First-principles data

HSE06 on r2SCAN geometries run on amorphous InGaZnO4 of low density (5.24 g/cm³), In atom (neighbours O at 2.09, 2.10 and 2.15 Å; H at 1.75 Å; nearest metal Ga at 3.05 Å; 1.75 Å from the defect) at an O vacancy holding one H (charge 0; as H on metal; the missing O was bonded to 2 In and 2 Zn; nearest metals In at 2.1 Å, Zn at 2.4 Å, In at 2.4 Å, Zn at 2.6 Å and Ga at 4.1 Å) (remark: a learned potential made the glass; this form is never the stable one in HSE06) finished: net s spin on the atom (in its PAW sphere) = 0.030 electrons, net p spin on the atom (in its PAW sphere) = 0.018 electrons, net d spin on the atom (in its PAW sphere) = 0.001 electrons